Simulation summary

formula & space group & system & functional & result \\
\hline
trigonal Ga2V3HfN2 & P3m1, #156 & P(N) (next to 3 Hf and 3 V), 1-in-8 replacement & DFT (PBEsol) & lattice constant a 3.043 Å; lattice constant c 12.78 Å; mean distance from the doped site to its 6 nearest neighbours 2.323 Å; change in volume per atom 3.823 % \\
rhombohedral C & R-3m, #166 & - & r²SCAN+rVV10 & lattice constant a 2.455 Å; lattice constant c 20.68 Å \\